Simulation summary

* amorphous In-Ga-Zn oxide (In:Ga:Zn = 2:1:3), interstitial H (charge 0; as H on metal; nearest metals Zn at 1.7 Å, In at 2.0 Å, Zn at 2.8 Å, Zn at 2.9 Å and Zn at 3.0 Å): LAK on r2SCAN geometries (remark: not checked against measurements; a learned potential made the glass; the structure isn't a minimum in HSE06; this form is never the stable one in HSE06) standard deviation of the full EPR spectrum due to In, Ga and H hyperfine splittings 16.8 mT, square root of the second central moment of the full EPR spectrum due to In, Ga and H hyperfine interactions without the nucleus contributing most 11.7 mT, unpaired-spin participation ratio relative to the cell size (about 160 atoms) 0.058
* amorphous InGaZnO4, interstitial H (charge 0; as H on metal; nearest metals Zn at 1.7 Å, Zn at 2.0 Å, Ga at 2.7 Å, Zn at 2.9 Å and In at 3.2 Å): r2SCAN (remark: not checked against measurements; a learned potential made the glass; this form is never the stable one in HSE06) standard deviation of the full EPR spectrum due to In, Ga and H hyperfine splittings 16.5 mT, square root of the second central moment of the full EPR spectrum due to In, Ga and H hyperfine interactions without the nucleus contributing most 4.7 mT, unpaired-spin participation ratio relative to the cell size (about 170 atoms) 0.036
* non-crystalline In–Ga–Zn oxide with [In]:[Ga]:[Zn] = 3:1:1, O vacancy (charge +1; the missing O was bonded to 2 In and 1 Ga; nearest metals Ga at 1.8 Å, In at 2.0 Å, In at 2.9 Å, In at 3.3 Å and Zn at 3.3 Å): HSE06 on r2SCAN geometries (remark: not checked against measurements; a learned potential made the glass; this form is never the stable one in HSE06) standard deviation of the full EPR spectrum due to In, Ga and H hyperfine splittings 229.6 mT, square root of the second central moment of the full EPR spectrum due to In, Ga and H hyperfine interactions without the nucleus contributing most 45.8 mT, unpaired-spin participation ratio relative to the cell size (about 170 atoms) 0.048
* indium zinc oxide (amorphous, 1 In per 3 Zn), O vacancy (charge +1; the missing O was bonded to 2 In and 2 Zn; nearest metals In at 2.0 Å, Zn at 2.4 Å, In at 2.5 Å, Zn at 2.7 Å and Zn at 2.8 Å): LAK on r2SCAN geometries (remark: not checked against measurements; a learned potential made the glass; it may ionize in a larger cell; this form is never the stable one in HSE06) standard deviation of the full EPR spectrum due to In, Ga and H hyperfine splittings 205.2 mT, square root of the second central moment of the full EPR spectrum due to In, Ga and H hyperfine interactions without the nucleus contributing most 21.2 mT, unpaired-spin participation ratio relative to the cell size (about 150 atoms) 0.079
* non-crystalline In–Ga–Zn oxide with [In]:[Ga]:[Zn] = 1:3:6, interstitial H (charge 0; with a neutral H atom or a hole on O): r2SCAN (remark: not checked against measurements; a learned potential made the glass; such forms are almost never the stable ones; some sites aren't minima in HSE06; most sites ionize in HSE06) σ of the entire EPR pattern (In, Ga and H hfs), avg. of 11 sites 14.8 mT, rms width of the whole ESR spectrum from In, Ga and H hyperfine splittings (smallest of 11 sites) 6.3 mT, total In, Ga and H hyperfine broadening of the ESR signal (1σ), highest of 11 sites 23.4 mT, 1σ spread of ΔB_rms for the full ESR pattern from In, Ga and H hyperfine splittings (11 sites) 5.4 mT
* amorphous In-Ga-Zn oxide (In:Ga:Zn = 4:1:1), O vacancy holding one H (charge 0; as H on metal; the missing O was bonded to 3 In and 1 Zn; nearest metals Zn at 1.6 Å, In at 2.1 Å, In at 2.2 Å, In at 3.6 Å and In at 3.6 Å): r2SCAN (remark: not checked against measurements; a learned potential made the glass; this form is never the stable one in HSE06) standard deviation of the full EPR spectrum due to In, Ga and H hyperfine splittings 473.9 mT, square root of the second central moment of the full EPR spectrum due to In, Ga and H hyperfine interactions without the nucleus contributing most 50.3 mT, unpaired-spin participation ratio relative to the cell size (about 170 atoms) 0.040
* amorphous In-Ga oxide (In:Ga = 2:1), O vacancy (charge +1; the missing O was bonded to 3 In and 1 Ga; nearest metals In at 1.9 Å, In at 2.1 Å, Ga at 2.2 Å, In at 2.7 Å and Ga at 3.3 Å): r2SCAN (remark: not checked against measurements; a learned potential made the glass; this form is never the stable one in HSE06) standard deviation of the full EPR spectrum due to In, Ga and H hyperfine splittings 369.0 mT, square root of the second central moment of the full EPR spectrum due to In, Ga and H hyperfine interactions without the nucleus contributing most 86.8 mT, unpaired-spin participation ratio relative to the cell size (about 180 atoms) 0.046
* non-crystalline In–Ga–Zn oxide with [In]:[Ga]:[Zn] = 1:3:2, interstitial H (charge 0; as H on metal; nearest metals Zn at 1.7 Å, Zn at 1.9 Å, Zn at 2.7 Å, In at 2.8 Å and Zn at 2.8 Å): HSE06 on r2SCAN geometries (remark: not checked against measurements; a learned potential made the glass; this form is never the stable one in HSE06) standard deviation of the full EPR spectrum due to In, Ga and H hyperfine splittings 16.6 mT, square root of the second central moment of the full EPR spectrum due to In, Ga and H hyperfine interactions without the nucleus contributing most 3.4 mT, unpaired-spin participation ratio relative to the cell size (about 170 atoms) 0.041
* non-crystalline In–Ga–Zn oxide with [In]:[Ga]:[Zn] = 1:2:1, interstitial H (charge 0; as H on metal; nearest metals Zn at 1.8 Å, Ga at 2.5 Å, Ga at 2.9 Å, Ga at 3.0 Å and Ga at 3.1 Å): LAK on r2SCAN geometries (remark: not checked against measurements; a learned potential made the glass; this form is never the stable one in HSE06) standard deviation of the full EPR spectrum due to In, Ga and H hyperfine splittings 20.3 mT, square root of the second central moment of the full EPR spectrum due to In, Ga and H hyperfine interactions without the nucleus contributing most 3.5 mT, unpaired-spin participation ratio relative to the cell size (about 170 atoms) 0.028
* non-crystalline In–Ga–Zn oxide with [In]:[Ga]:[Zn] = 1:1:4, interstitial H (charge 0; as H on metal; nearest metals Zn at 1.7 Å, Zn at 2.0 Å, Zn at 3.0 Å, Zn at 3.2 Å and In at 3.3 Å): LAK on r2SCAN geometries (remark: not checked against measurements; a learned potential made the glass; the structure isn't a minimum in HSE06; this form is never the stable one in HSE06) standard deviation of the full EPR spectrum due to In, Ga and H hyperfine splittings 15.2 mT, square root of the second central moment of the full EPR spectrum due to In, Ga and H hyperfine interactions without the nucleus contributing most 3.3 mT, unpaired-spin participation ratio relative to the cell size (about 160 atoms) 0.043
* gallium zinc oxide (amorphous, 1 Ga per 2 Zn), O vacancy (charge +1; the missing O was bonded to 1 Ga and 3 Zn; nearest metals Zn at 2.0 Å, Zn at 2.1 Å, Zn at 2.3 Å, Zn at 3.0 Å and Ga at 3.0 Å): r2SCAN (remark: not checked against measurements; a learned potential made the glass; this form is never the stable one in HSE06) standard deviation of the full EPR spectrum due to In, Ga and H hyperfine splittings 1.6 mT, square root of the second central moment of the full EPR spectrum due to In, Ga and H hyperfine interactions without the nucleus contributing most 0.8 mT, unpaired-spin participation ratio relative to the cell size (about 160 atoms) 0.069
* gallium zinc oxide (amorphous, 1 Ga per 1 Zn), O vacancy (charge +1; the missing O was bonded to 2 Ga and 2 Zn; nearest metals Ga at 1.9 Å, Zn at 1.9 Å, Zn at 2.5 Å, Zn at 3.0 Å and Ga at 3.1 Å): r2SCAN (remark: not checked against measurements; a learned potential made the glass; this form is never the stable one in HSE06) standard deviation of the full EPR spectrum due to In, Ga and H hyperfine splittings 39.2 mT, square root of the second central moment of the full EPR spectrum due to In, Ga and H hyperfine interactions without the nucleus contributing most 7.3 mT, unpaired-spin participation ratio relative to the cell size (about 160 atoms) 0.057